## niobium in Im-3m, isolated [110] nanowire with a diameter of 0.83 nm, made, 14 atoms per repeat
r2SCAN results
bond deficit of the ideal cut normalised to the bulk bond count (r_cut = 3.45 Å): 37 %
fraction of atoms with CN < CN_bulk in the ideal bulk-truncated structure: 86 %

## CoSi2 in Fm-3m, free-standing 0.46 nm diameter [110] nanowire, 5 atoms per repeat, as Co2Si3
r2SCAN results
bond deficit of the ideal cut normalised to the bulk bond count (r_cut = 2.76 Å): 52 %
fraction of atoms with CN < CN_bulk in the ideal bulk-truncated structure: 100 %

## molybdenum phosphide in P-6m2, isolated [10-10] nanowire with a diameter of 0.92 nm, made, 26 atoms per repeat, as Mo13P13
r2SCAN results
bond deficit of the ideal cut normalised to the bulk bond count (r_cut = 2.94 Å): 27 %
fraction of atoms with CN < CN_bulk in the ideal bulk-truncated structure: 69 %

## tungsten carbide in P-6m2, isolated [2-1-10] nanowire with a diameter of 1.21 nm, made, 32 atoms per repeat, as W16C16
r2SCAN results
bond deficit of the ideal cut normalised to the bulk bond count (r_cut = 2.64 Å): 18 %
fraction of atoms with CN < CN_bulk in the ideal bulk-truncated structure: 53 %

## Co in P63/mmc, free-standing 0.43 nm diameter [10-10] nanowire, 6 atoms per repeat
PBEsol results
bond deficit of the ideal cut normalised to the bulk bond count (r_cut = 2.92 Å): 53 %
fraction of atoms with CN < CN_bulk in the ideal bulk-truncated structure: 100 %

## platinum in Fm-3m, isolated [111] nanowire with a diameter of 0.93 nm, made, 31 atoms per repeat
PBEsol results
bond deficit of the ideal cut normalised to the bulk bond count (r_cut = 3.32 Å): 29 %
fraction of atoms with CN < CN_bulk in the ideal bulk-truncated structure: 77 %

## CoAl in Pm-3m, free-standing 1.27 nm diameter [100] nanowire, 32 atoms per repeat, as Al16Co16
PBEsol results
bond deficit of the ideal cut normalised to the bulk bond count (r_cut = 2.93 Å): 19 %
fraction of atoms with CN < CN_bulk in the ideal bulk-truncated structure: 62 %

## osmium in P63/mmc, isolated [10-10] nanowire with a diameter of 1.16 nm, made, 36 atoms per repeat
r2SCAN results
bond deficit of the ideal cut normalised to the bulk bond count (r_cut = 3.21 Å): 22 %
fraction of atoms with CN < CN_bulk in the ideal bulk-truncated structure: 67 %

## TiSi in Pnma, free-standing 0.59 nm diameter [100] nanowire, 12 atoms per repeat, as Ti6Si6
r2SCAN results
bond deficit of the ideal cut normalised to the bulk bond count (r_cut = 3.08 Å): 44 %
fraction of atoms with CN < CN_bulk in the ideal bulk-truncated structure: 100 %

## tantalum nitride in P-6m2, isolated [0001] nanowire with a diameter of 0.87 nm, made, 16 atoms per repeat, as Ta8N8
r2SCAN results
bond deficit of the ideal cut normalised to the bulk bond count (r_cut = 2.67 Å): 21 %
fraction of atoms with CN < CN_bulk in the ideal bulk-truncated structure: 62 %

## aluminum in Fm-3m, isolated [111] nanowire with a diameter of 0.95 nm, made, 31 atoms per repeat
r2SCAN results
bond deficit of the ideal cut normalised to the bulk bond count (r_cut = 3.38 Å): 29 %
fraction of atoms with CN < CN_bulk in the ideal bulk-truncated structure: 77 %

## W in Im-3m, free-standing 1.7 nm diameter [100] nanowire, 45 atoms per repeat
r2SCAN results
bond deficit of the ideal cut normalised to the bulk bond count (r_cut = 3.3 Å): 16 %
fraction of atoms with CN < CN_bulk in the ideal bulk-truncated structure: 53 %